{"compound": "alpha-LiIO3", "system": "nitrogen substitutional on oxygen (N_O), 5.56% N", "method": "PBEsol", "net spin moment of the cell [μB]": 0.998, "largest spin moment on one atom [μB]": 0.534}
{"compound": "Mg2TiSiO6", "space_group": "R3", "system": "neutral Ti vacancy, 40-atom cell", "method": "PBEsol", "net spin moment of the cell [μB]": 4.001, "largest spin moment on one atom [μB]": 0.489}
{"compound": "Mg2Zn4S5Se", "space_group": "P3m1", "system": "As substituting for S (site 5 of 5), 1 in 15", "method": "vdW-DF2", "net spin moment of the cell [μB]": 1, "largest spin moment on one atom [μB]": 0.564}
{"compound": "cubic Ca3AsCl3", "space_group": "No. 221", "system": "oxygen substitutional on chlorine (O_Cl), 1 in 12", "method": "HSE06", "remark": "doubtful", "net spin moment of the cell [μB]": 0.250, "largest spin moment on one atom [μB]": 0.024}
{"compound": "CuAu-ordered Al0.5Ga0.5N", "system": "germanium substitutional on nitrogen (Ge_N), 1 in 16", "method": "WC", "net spin moment of the cell [μB]": 0.978, "largest spin moment on one atom [μB]": 0.146}
{"compound": "Al5P4As", "space_group": "R3m", "system": "S substituting for P (site 1 of 4), 1 in 12", "method": "PBE", "remark": "doubtful", "net spin moment of the cell [μB]": 0.103, "largest spin moment on one atom [μB]": 0.009}
{"compound": "trigonal ordered MgBr1.5I0.5", "space_group": "No. 156", "system": "sodium substitutional on magnesium (Na_Mg) (next to 6 Br), 1 in 8", "method": "PBE+D3(BJ)", "remark": "doubtful: the moment doesn't fit the electron count, so bands are partly filled on this k-mesh", "net spin moment of the cell [μB]": 0.557, "largest spin moment on one atom [μB]": 0.052}
{"compound": "monoclinic ordered Ge0.25Si0.75O2", "space_group": "No. 12", "system": "nitrogen substitutional on oxygen (N_O) (site 1 of 3), 1 in 24", "method": "PBE", "net spin moment of the cell [μB]": 1, "largest spin moment on one atom [μB]": 0.543}
{"compound": "Ruddlesden–Popper Ba3Zr2O7", "system": "neutral zirconium vacancy (V_Zr), 24-atom cell", "method": "r2SCAN", "net spin moment of the cell [μB]": 4, "largest spin moment on one atom [μB]": 0.865}
{"compound": "rhombohedral ordered Mg0.75Cd0.25S", "space_group": "No. 160", "system": "copper substitutional on cadmium (Cu_Cd), under -1.5% of biaxial strain in the (111) plane, 1 in 4", "method": "PBEsol+D3", "remark": "doubtful", "net spin moment of the cell [μB]": 1}
{"compound": "MgZn2S3", "space_group": "P3m1", "system": "neutral Zn vacancy (site 2 of 2), under +1% of biaxial strain in the (0001) plane ({111} on the underlying cubic axes), 24-atom cell", "method": "LDA", "remark": "doubtful", "net spin moment of the cell [μB]": 0.455, "largest spin moment on one atom [μB]": 0.076}
{"compound": "monoclinic ordered In0.5Al0.5N", "space_group": "No. 8", "system": "cadmium substitutional on aluminum (Cd_Al) (site 3 of 3), 16.7% Cd", "method": "PBE", "remark": "doubtful: the moment doesn't fit the electron count, so bands are partly filled on this k-mesh", "net spin moment of the cell [μB]": 0.856, "largest spin moment on one atom [μB]": 0.152}
{"compound": "y-Y2Si2O7", "system": "zirconium substitutional on yttrium (Zr_Y), 1 in 8", "method": "r2SCAN", "net spin moment of the cell [μB]": 1}
{"compound": "Hf5S8Se2", "space_group": "P-3m1", "system": "I substituting for Se, 1 in 6", "method": "LDA", "remark": "doubtful", "net spin moment of the cell [μB]": 0.426, "largest spin moment on one atom [μB]": 0.064}
{"compound": "tetragonal YSi2NbO8", "space_group": "No. 82", "system": "fluorine substitutional on oxygen (F_O) (site 1 of 2), 1 in 16", "method": "AM05", "net spin moment of the cell [μB]": 1, "largest spin moment on one atom [μB]": 0.523}
{"compound": "rhombohedral copper chromium sulfide CuCrS2", "space_group": "No. 160", "system": "tin substitutional on chromium (Sn_Cr), 1 in 7", "method": "r2SCAN", "net spin moment of the cell [μB]": 17, "largest spin moment on one atom [μB]": 3.013}